Simulation summary

F/a-Al₂O₃ at 7.2 F atoms nm⁻², surface F atom (bonded to Al, and to Ga of the adsorbate; 0.5 Å below the adsorbate-free surface's top heavy atom) beside reacted GaMe3 (split into C2H6Ga (on F) and CH3 (on Al)), surface coverage 0.90 nm⁻² | PBEsol ΔSCF on r2SCAN+rVV10 geometries (remark: its lab check passed, but had no case like this; one small patch, and a learned potential made the glass; the surface is metastable, as it has a lower form; other products may be lower) | BE(F 1s) relative to E_vac of the surface prior to adsorption (single-line experimental calibration) 692.84 eV
clean (1̄11) face of HfO₂ in the monoclinic phase, F atom (bonded to 2 Hf of the surface) of reacted XeF2 (split into Xe (on Hf) and 2 × F (on Hf)), surface coverage 0.76 nm⁻² | r2SCAN ΔSCF on r2SCAN+rVV10 geometries (remark: its lab check passed, but had no case like this; other products may be lower) | BE(F 1s) relative to E_vac of the surface prior to adsorption (single-line experimental calibration) 690.26 eV